Calculated properties

bare (0001)-oriented β-Si3N4 surface, C atom (bonded to 2 H, O and C; C-O 1.45 Å, C-C 1.51 Å; one of 2 alike) of intact adsorbed Si(OEt)4, adsorbate coverage of 0.67 per nm² by HSE06 ΔSCF on r²SCAN+rVV10 geometries (remark: its lab check passed, but had no case like this; the surface is metastable, as it has a lower form; partly dissociated, with a bond stretched by over 18%) → E_B(C 1s) (adsorbate-free surface E_vac = 0, calibrated to one experimental line) 292.10 eV
non-crystalline InGaZnO4 carrying 6.9 OH per nm² of surface, surface Ga atom (bonded to 3 O, and to N of the adsorbate; 1.4 Å below the adsorbate-free surface's top heavy atom) beside the adsorbed product of the step O-H* + O-Hf(NEtMe)3* → (O)2Hf(NEtMe)2* + HNEtMe (earlier: Hf(NEtMe)4 binds at O-H and loses NEtMe as HNEtMe), adsorbate coverage of 0.86 per nm² by r²SCAN ΔSCF on r²SCAN+rVV10 geometries (remark: its lab check passed, but had no case like this; one small patch, and a learned potential made the glass; the surface is metastable, as it has a lower form; the product may have lower forms) → E_B(Ga 2p3/2) − E_B(substrate Ga 2p3/2) 0.97 eV, initial-state part of BE(Ga 2p3/2) − BE(substrate Ga 2p3/2) 1.06 eV, Ga 2p3/2 final-state shift vs. the substrate line -0.09 eV
amorphous In-Zn oxide (In:Zn = 1:1), O atom (bonded to 2 In and 2 Zn; 3.97 Å from the defect) at interstitial H (charge +1; as a hydroxyl; nearest metals In at 2.6 Å, In at 2.7 Å, In at 2.8 Å, Zn at 3.0 Å and In at 3.1 Å) by r2SCAN (remark: not checked against measurements; a learned potential made the glass; without the cell's charged background, about 0.2 eV higher per unit of positive charge; with the core hole its sign may differ) → initial-state ΔBE(O 1s) vs. the O mean in the defect-free film -0.18 eV, initial-state O 1s core-level binding energy shift relative to the same atom in the defect-free structure 0.12 eV
the reaction Al(N(CH3)2)2(dmap)* → Al(N(CH3)2)(dmap)* + N(CH3)2* on Al-terminated Ni2Al3(10-11), dmap: 1-dimethylamino-2-propoxide by rev-vdW-DF2 (remark: this method puts whole depositions too far uphill) → reaction energy with each species adsorbed separately -0.49 eV
second transition state of the Si-N bond-breaking wet-etch reaction of Si(NH2)2(OH)-NHSiH3 (SiN_x cluster model) with aqueous HF2⁻, 2 further explicit waters, etchant at 1 mol/L, associative path; at this point: Si-F forms by B3LYP-D4/C-PCM → Si-N bond distance (bond to the leaving group) 1.761 angstrom, modulus of the imaginary frequency ω_i 123 1/cm, Si-F distance (forming bond) 2.308 angstrom, attack angle relative to the bond to the leaving group 172 °
copper (Cu) (Fm-3m), pair of substitutional cobalt (replacing copper) and interstitial oxygen atoms, cell with 108 lattice sites, defect–defect distance 3.14 Å, 3 bridging host atoms, O 6-fold coordinated to Cu by r2SCAN (remark: a lower filling of the d orbitals may be missing) → atomic magnetic moment of cobalt 1.88 μB, atomic magnetic moment of oxygen 0.00 μB
In-Ga-Zn oxide (amorphous, 4:2:3 metal atomic ratio), In atom (bonded to 6 O; 3.79 Å from the defect) at an O vacancy holding one H (charge -1; as H on metal; the missing O was bonded to 1 In, 1 Ga and 2 Zn; nearest metals Zn at 1.6 Å, Ga at 1.7 Å, Zn at 2.0 Å, In at 2.6 Å and Zn at 3.2 Å) by HSE06 on r²SCAN geometries (remark: such values missed their lab check, which had only other elements; a learned potential made the glass; it may ionize in a larger cell; metals trap two of the electrons, and in HSE06 such forms are almost never as stable as charge +1) → indium-115 quadrupolar coupling C_Q -201 MHz
insertion reaction SiF4 + SiHCl → SiHClFSiF3 in the gas phase by ωB97X-D3(BJ) → entropy of activation at 298 K and 1 bar (singlet pathway, from separated reactants) -147.1 J/(mol K), change in zero-point energy on going from the free reactants to the singlet transition state 4.5 kJ/mol
amorphous SiO2 surface carrying 4.1 × 10¹⁴ OH/cm², band of the symmetric C-H stretch of CH3 bonded to N (one mode per cell) at the reacting site after the step (O)2Hf(NEtMe)2* + H2O → (O)2Hf(NEtMe)(OH)* + HNEtMe (earlier: Hf(NEtMe)4 binds at O-H and loses NEtMe as HNEtMe, then the grafted group loses NEtMe as HNEtMe to another O-H), supercell cross-section 1.5 nm² by PBEsol (remark: not checked against measurements; one small patch, and a learned potential made the glass; the product may have lower forms; rough, from few k-points) → IR band intensity per simulation cell (sum over both field directions parallel to the surface) 61 km/mol
cobalt disilicide (CoSi2) (Fm-3m), Cu randomly substituted for Co, 17% of Co sites, equivalent to 5.8 per 100 total lattice sites by PBEsol → closest Cu···Cu contact 3.75 angstrom, minimum Cu–Co nearest-neighbor distance 3.74 angstrom, minimum Cu–Si nearest-neighbor distance 2.32 angstrom, closest Co···Co contact 3.74 angstrom, minimum Co–Si nearest-neighbor distance 2.22 angstrom, closest Si···Si contact 2.58 angstrom
hafnium(IV) sulfide (HfS2) (P-3m1), 1T polytype, uniaxial tension along [0001], all other stress components relaxed by rev-vdW-DF2 → Cauchy stress at 12.5% tensile strain 1.60 GPa, Cauchy stress at 13.8% tensile strain 1.57 GPa, Cauchy stress at 15% tensile strain 1.53 GPa
the aqueous cleavage of the Si-C bond of Si(OH)-CH2 at a corner of the cage Si4(CH2)6, whose other corners bear H (a cluster model of SiC) by acid hydrolysis with H3O⁺, 3 further explicit waters, etchant at 1 mol/L, dissociative path by LC-ωPBE-D3(BJ)/SMD//B3LYP-D4 (remark: this method missed its lab check; probably too high, as the hydronium must stay beside the bond) → Gibbs free energy barrier at 25 °C (largest rise from the reactants or any preceding minimum) 160.0 kJ/mol, log10 of the Eyring rate constant per bond (s⁻¹) at 25 °C and 1 M etchant -15.2
initially clean SrO-ended tetragonal SrTiO3(001) slab in which 5.0 O nm⁻² have each been replaced by 2 Br, removal of one surface atom as TiBr4(g), 1.21 nm^2 surface supercell by RPBE//r²SCAN+rVV10 (remark: not checked against measurements; a rebuilt layer, which a real surface needn't reach; an upper bound) → energy required for removal at the least strongly held site found, any ligands being taken from the surface 4.22 eV
reaction Ni(CH3C(O)CHC(CH2)O)(acac)* → Ni(acac)* + CH3C(O)CHC(CH2)O* on Ni/Si-terminated NiSi(010) (axes b < a < c), acac: acetylacetonate by harmonic transition-state theory on RPBE//rev-vdW-DF2 (remark: the surface itself rearranges; a lower path, on which other bonds change too, may exist; may include a sideways shift of the top layer, which this method favours) → log10 of the forward rate constant in s⁻¹ at 200 °C 7.9, log10 of the forward rate constant in s⁻¹ at 300 °C 8.2, log10 of the forward rate constant in s⁻¹ at 400 °C 8.3
Sb cluster with 5 atoms on Al(111), best structure from the search, no reaction with the substrate by PBEsol (remark: the same calculation in r2SCAN+rVV10 missed its lab check; a cluster changed between flat and heaped in this method) → per-atom dissociation energy of the supported cluster into isolated adatoms -0.16 eV, detachment energy of one atom to an isolated adatom -0.13 eV, E_b = (E_slab + n E_atom − E_cluster/slab)/n 3.41 eV, fragmentation energy, N → 3 + 2 atoms, both fragments adsorbed -0.17 eV
amorphous Ga-Zn oxide (Ga:Zn = 5:1), O atom (bonded to 3 Ga; 2.43 Å from the defect) at an O vacancy holding two H (charge 0; as two H on metals; the missing O was bonded to 3 Ga; nearest metals Ga at 1.7 Å, Ga at 1.9 Å, Ga at 2.3 Å, Ga at 3.3 Å and Ga at 3.4 Å) by HSE06 on r²SCAN geometries (remark: such values missed their lab check; a learned potential made the glass) → ¹⁷O quadrupole coupling C_Q (eQV_zz/h) 6.51 MHz
short-circuited Pt(111)/Hf0.5Zr0.5O2(111)/Pt(111) capacitor with the film in the ferroelectric Pca2_1 phase, 6 cation planes thick, ordered alloy, fcc Pt strained to fit the film, abrupt single-domain model, polarization counted from cubic fluorite, with Al in place of all the outermost cations and 1/2 O removed for each outermost cation at its top interface, polarized toward the top interface by LDA on r²SCAN+rVV10 geometries (remark: the same calculation in HSE06 missed its lab check; an electrode reconstructed) → n-type Schottky barrier with polarisation pointing away from the interface 2.08 eV, Schottky barrier for electrons Φ_Bn (P toward the contact) 2.49 eV, p-type Schottky barrier with polarisation pointing away from the interface 1.90 eV, E_F − E_V at the interface that the polarisation points towards 1.49 eV
bare Co(0001), ordered monolayer of the carboxylic acid C7H5F9O2 (R-COOH → RCOO* + ½ H2, R = 1H,1H,2H,2H-perfluorohexyl), 3.17 molecules per nm², 1 per cell by rev-vdW-DF2 (remark: not checked against measurements) → monolayer formation energy per molecule from the uncoated substrate and the vapor (negative values favorable) -1.42 eV, grafting energy per unit area from the vapour onto the ungrafted surface (negative = favourable) -4.5 eV/nm², bare-substrate work function 5.23 eV
IrF6 adsorbed on Si-terminated IrSi(011) (axes b < a < c) precovered with 3.8 N(CH3)2 per nm², cell cross-section 1.57 nm^2 by RPBE//rev-vdW-DF2 (remark: the same calculation in rev-vdW-DF2 missed its lab check on clean surfaces; the layer rearranges into a higher form than its reference, and a lower one may exist) → surface binding energy of the adsorbate, E_b (negative if bound) -3.13 eV
decomposition of adsorbed Mo(NH)(CO)4 to adsorbed Mo(NH)(CO)3 and CO over the Mo/N-terminated (001) surface of β-Mo2N by r²SCAN+rVV10//rev-vdW-DF2 (remark: the same calculation in rev-vdW-DF2 missed its lab check; an earlier saddle may be higher) → activation barrier relative to the adsorbed reactant 0.02 eV
bixbyite In2O3 (Ia-3), N on O's site, net spin 1 μB at charge 0 and 0 μB at charge -1 by DD-r²SCAN (remark: the host also self-traps holes; such values missed their lab check) → luminescence band width at 0 K for capture of a hole by the defect with charge -1 0.45 eV
the reaction CH2CC* → CHCC* + H* on Si/Ti-terminated Ti5Si3(0001) by harmonic transition-state theory on RPBE//rev-vdW-DF2 (remark: the program warned about an electronic state) → log10 of the forward rate constant in s⁻¹ at 200 °C 2.7, log10 of the forward rate constant in s⁻¹ at 300 °C 4.5, log10 of the forward rate constant in s⁻¹ at 400 °C 5.7, log10(k_rev/s⁻¹) at 300 °C, per site at unit coverages -4.4
amorphous In-Zn mixed oxide with a molar In-to-Zn ratio of 1:3, O atom (neighbours Zn at 2.00 Å (which has 4 O), Zn at 2.02 Å (4 O), In at 2.20 Å (5 O), Zn at 2.20 Å (5 O); 3.04 Å from the defect) at an O vacancy holding one H (charge 0; as H on metal; the missing O was bonded to 1 In and 3 Zn; nearest metals Zn at 1.6 Å, In at 2.1 Å, Zn at 2.1 Å, Zn at 2.1 Å and Zn at 3.1 Å) by LAK on r²SCAN geometries (remark: a learned potential made the glass; it may ionize in a larger cell; this form is never the stable one in HSE06) → integrated s spin density within the atom's PAW sphere 0.006 electrons, p-orbital spin population in the atom's PAW sphere 0.063 electrons
pristine Si(001)(2×1), band of the symmetric Si-Cl stretch of Cl bonded to Si (one mode per cell) at the reacting site after the step SiH2Cl2(g) → SiHCl2* + H* (at the two atoms of one dimer (bare Si and bare C)), supercell cross-section 2.4 nm² by r²SCAN+rVV10 (remark: not checked against measurements; the product may have lower forms) → out-of-plane IR intensity per cell 16 km/mol
Ge(110), with one H on each top Ge atom, etch step (*Ge)(*GeH)Ge(OH)2 + HF(g) → (*Ge)GeF(OH)2 + *GeH2 (HF breaking the Ge-Ge chain bond; once the site has reacted with 1 H2O), 1.36 nm² cell by r²SCAN+rVV10 (remark: this method missed its lab check on barriers; a higher saddle may lie on the way) → E_a (from the adsorbed state) 1.73 eV, relative TS energy (separated reactants = 0) 1.11 eV, reverse activation energy 0.91 eV
niobium(IV) carbide (NbC) (Fm-3m), substitutional zirconium impurity at the niobium site (Zr_Nb), Δμ_i ≤ 0 and vacancy E_f ≥ 0 as the only bounds on the rich limits, no limits from other compounds by r2SCAN (remark: not checked against measurements) → dissolution energy of Zr from bulk Zr (Nb-rich) -2.10 eV, dissolution energy of Zr from bulk Zr (C-rich) -2.16 eV
metal-ferroelectric-metal stack of (001)-oriented P4mm KNbO3 and V(001) electrodes at zero bias, 17 cation planes thick, ending in KO, bcc V strained to fit the film, started as one domain, polarity named as it started by LDA on r²SCAN+rVV10 geometries (remark: the same calculation in HSE06 missed its lab check; the electrode is strained by up to 5.8%; the film split into two opposed domains, so its polarization and field are only means; sensitive to the k-mesh; carriers spilled into the film in r2SCAN+rVV10, so barriers and fields reflect a pinned band edge, not the interface; rough, as the potential in the film isn't linear) → n-type Schottky barrier with polarisation pointing away from the interface -0.49 eV, Schottky barrier for electrons Φ_Bn (P toward the contact) -0.50 eV, p-type Schottky barrier with polarisation pointing away from the interface 1.98 eV, E_F − E_V at the interface that the polarisation points towards 1.99 eV
indium aluminum arsenide (InAl3As4) (P-43m), substitutional tungsten impurity at the indium site (W_In), chemically ordered alloy by DD-RSH-CAM → luminescence band width at 300 K for capture of a hole by the defect with charge 0 0.25 eV
vacant N site close to the coherent, pseudomorphic Al0.5Ga0.5N/GaN(0001) interface, 4.1 Å deep on the Al0.5Ga0.5N side of interface 2 with N-polar (000-1) GaN, 2 Al + 2 Ga neighbours by HSE06 (remark: one site in one model) → net spin moment of the cell at charge 0 1 μB, d_min(Al-Ga) across the vacancy, q = 0 2.96 angstrom, maximum Hirshfeld spin moment on a single atom (Ga), charge state 0 0.25 μB
amorphous In-Zn mixed oxide with a molar In-to-Zn ratio of 1:5, O atom (bonded to 1 In and 4 Zn; 2.87 Å from the defect) at interstitial H (charge +1; as a hydroxyl; nearest metals Zn at 2.2 Å, Zn at 2.3 Å, Zn at 2.5 Å, Zn at 2.8 Å and Zn at 2.9 Å) by r2SCAN (remark: not checked against measurements; a learned potential made the glass; without the cell's charged background, about 0.2 eV higher per unit of positive charge; with the core hole its sign may differ) → initial-state ΔBE(O 1s) vs. the O mean in the defect-free film -0.57 eV, initial-state O 1s core-level binding energy shift relative to the same atom in the defect-free structure 0.11 eV
a Si vacancy with added 3 H near the interface of HfO2 on Si(001), 3.1 Å into the Si from interface 1, the upper (001) face of Si against HfO2 by HISS (remark: one site in one model; shallow levels aren't counted) → most stable defect charge state with the Fermi energy at the top of the silicon valence band 1 e, most stable charge state for a Fermi level at the Si conduction-band edge -1 e
In-Ga-Zn oxide (amorphous, 10:1:1 metal atomic ratio), O atom (bonded to 4 In at 2.12 to 2.24 Å) (the higher in coupling of 2 such), pristine, quenched model 5 by r²SCAN with semicore states (remark: such values missed their lab check; a learned potential made the glass) → ¹⁷O quadrupole coupling C_Q (eQV_zz/h) 1.73 MHz